First-principles data

AlP (space group F-43m), cleavage along the (110) plane, cut between atomic planes 1.94 Å apart, with Al and P outermost on both sides; r²SCAN; traction (at a rigid opening of 0.15 Å) 10.1 GPa; traction (at a rigid opening of 0.3 Å) 16.1 GPa; traction (at a rigid opening of 0.45 Å) 19.2 GPa; traction (at a rigid opening of 0.6 Å) 20.4 GPa; traction (at a rigid opening of 0.64 Å) 20.4 GPa; traction (at a rigid opening of 0.8 Å) 19.8 GPa
TiN (space group Fm-3m), (100) cleavage through a layer of substitutional Si on N sites, 2.79 Si per nm² or 1 per 4 primitive cells of the plane, neutral cell, cut between atomic planes 2.12 Å apart, with Ti and N outermost on both sides; r²SCAN; traction (at a rigid opening of 2.2 Å) 2.44 GPa
TiC (space group Fm-3m), cleavage on the (210) plane, cut between atomic planes 0.97 Å apart, with Ti and C outermost on both sides; r²SCAN; traction (at a rigid opening of 1.05 Å) 34.2 GPa; traction (at a rigid opening of 1.4 Å) 24.3 GPa; traction (at a rigid opening of 1.9 Å) 13.5 GPa; traction (at a rigid opening of 2.6 Å) 5.31 GPa; traction (at a rigid opening of 3.6 Å) 1.26 GPa
SnO2 (space group P42/mnm), cleavage along the (110) plane, rutile-type structure, cut between atomic planes 0.75 Å apart, with O outermost on both sides; r²SCAN; traction (at a rigid opening of 0.15 Å) 19.2 GPa; traction (at a rigid opening of 0.3 Å) 26.2 GPa; traction (at a rigid opening of 0.45 Å) 27.4 GPa; traction (at a rigid opening of 0.6 Å) 25.6 GPa; traction (at a rigid opening of 0.8 Å) 21.6 GPa; traction (at a rigid opening of 1.05 Å) 16.0 GPa
IrO2 (space group P42/mnm), cleavage along the (101) plane, rutile-type structure, cut between atomic planes 0.99 Å apart, with O outermost on both sides; r²SCAN; traction (at a rigid opening of 0.15 Å) 33.7 GPa; traction (at a rigid opening of 0.3 Å) 45.6 GPa; traction (at a rigid opening of 0.38 Å) 46.8 GPa; traction (at a rigid opening of 0.45 Å) 45.9 GPa; traction (at a rigid opening of 0.6 Å) 40.7 GPa; traction (at a rigid opening of 0.8 Å) 31.1 GPa
BaTiO3 (space group P4mm), cleavage along the (101) plane, tetragonal perovskite structure, cut between atomic planes 0.05 Å apart, with O outermost on both sides; r²SCAN (remark: in r2SCAN the structure is unstable, or nearly so, even before it's strained); traction (at a rigid opening of 1.4 Å) 15.0 GPa; traction (at a rigid opening of 1.9 Å) 9.40 GPa; traction (at a rigid opening of 2.6 Å) 4.05 GPa; traction (at a rigid opening of 3.6 Å) 1.18 GPa
MoSi2 (space group I4/mmm), (001) cleavage through a layer of substitutional P on Si sites, C11b structure, 2.44 P per nm² or 1 per 4 primitive cells of the plane, neutral cell, cut between atomic planes 1.33 Å apart, with Si outermost on both sides; r²SCAN; traction (at a rigid opening of 0.25 Å) 26.7 GPa; traction (at a rigid opening of 0.45 Å) 33.3 GPa; traction (at a rigid opening of 0.56 Å) 34.1 GPa; traction (at a rigid opening of 0.65 Å) 33.7 GPa; traction (at a rigid opening of 0.9 Å) 29.3 GPa; traction (at a rigid opening of 1.4 Å) 15.9 GPa
Re (space group P63/mmc), cleavage along the (10-10) plane, cut between atomic planes 1.59 Å apart; r²SCAN (remark: in r2SCAN the structure is unstable, or nearly so, even before it's strained); traction (at a rigid opening of 1.05 Å) 31.1 GPa; traction (at a rigid opening of 1.4 Å) 23.3 GPa; traction (at a rigid opening of 1.9 Å) 13.5 GPa; traction (at a rigid opening of 2.6 Å) 5.60 GPa; traction (at a rigid opening of 3.6 Å) 1.43 GPa
TaN (space group P-6m2), (10-10) cleavage through a layer of substitutional O on N sites, WC-type structure, 2.95 O per nm² or 1 per 4 primitive cells of the plane, neutral cell, cut between atomic planes 1.70 Å apart, with N outermost on one side and Ta on the other; r²SCAN (remark: r2SCAN probably overstates the clean faces' magnetism); traction (at a rigid opening of 0.25 Å) 45.0 GPa; traction (at a rigid opening of 0.45 Å) 56.6 GPa; traction (at a rigid opening of 0.52 Å) 57.3 GPa; traction (at a rigid opening of 0.65 Å) 55.1 GPa; traction (at a rigid opening of 0.9 Å) 40.9 GPa; traction (at a rigid opening of 1.4 Å) 9.48 GPa
Rh2Si (space group Pnma), cleavage along the (100) plane, Co2Si-type structure, axes b < a < c, cut between atomic planes 0.72 Å apart, with Rh outermost on both sides; r²SCAN; traction (at a rigid opening of 0.15 Å) 16.7 GPa; traction (at a rigid opening of 0.3 Å) 25.3 GPa; traction (at a rigid opening of 0.45 Å) 29.1 GPa; traction (at a rigid opening of 0.6 Å) 29.9 GPa; traction (at a rigid opening of 0.8 Å) 28.5 GPa; traction (at a rigid opening of 1.05 Å) 25.0 GPa
Ir3Ta (space group Pm-3m), cleavage on the (111) plane, L12 structure, cut between atomic planes 2.25 Å apart, with Ir and Ta outermost on both sides; r²SCAN; traction (at a rigid opening of 1.05 Å) 31.3 GPa; traction (at a rigid opening of 1.4 Å) 20.7 GPa; traction (at a rigid opening of 1.9 Å) 10.5 GPa; traction (at a rigid opening of 2.6 Å) 3.65 GPa; traction (at a rigid opening of 3.6 Å) 0.80 GPa
Mo (space group Im-3m), cleavage through a sheet of As on Mo sites in the (100) plane, 2.52 As per nm² or 1 per 4 primitive cells of the plane, neutral cell, cut between atomic planes 1.58 Å apart; r²SCAN (remark: r2SCAN probably overstates the clean faces' magnetism); traction (at a rigid opening of 2.2 Å) 10.5 GPa
Cu (space group Fm-3m), cleavage through a sheet of Be on Cu sites in the (100) plane, 3.92 Be per nm² or 1 per 4 primitive cells of the plane, neutral cell, cut between atomic planes 1.79 Å apart; r²SCAN; traction (at a rigid opening of 0.25 Å) 17.6 GPa; traction (at a rigid opening of 0.45 Å) 23.0 GPa; traction (at a rigid opening of 0.59 Å) 23.9 GPa; traction (at a rigid opening of 0.65 Å) 23.7 GPa; traction (at a rigid opening of 0.9 Å) 21.4 GPa; traction (at a rigid opening of 1.4 Å) 13.2 GPa
GaP (space group F-43m), cleavage along the (111) plane, cut between atomic planes 2.36 Å apart, with Ga outermost on one side and P on the other; r²SCAN; traction (at a rigid opening of 0.15 Å) 11.4 GPa; traction (at a rigid opening of 0.3 Å) 17.3 GPa; traction (at a rigid opening of 0.45 Å) 20.1 GPa; traction (at a rigid opening of 0.6 Å) 20.8 GPa; traction (at a rigid opening of 0.8 Å) 20.0 GPa; traction (at a rigid opening of 1.05 Å) 17.6 GPa
VC (space group Fm-3m), cleavage along the (110) plane, cut between atomic planes 1.47 Å apart, with V and C outermost on both sides; r²SCAN (remark: r2SCAN probably overstates the clean faces' magnetism); traction (at a rigid opening of 0.15 Å) 30.4 GPa; traction (at a rigid opening of 0.3 Å) 46.4 GPa; traction (at a rigid opening of 0.45 Å) 52.6 GPa; traction (at a rigid opening of 0.53 Å) 53.3 GPa; traction (at a rigid opening of 0.6 Å) 52.8 GPa; traction (at a rigid opening of 0.8 Å) 47.1 GPa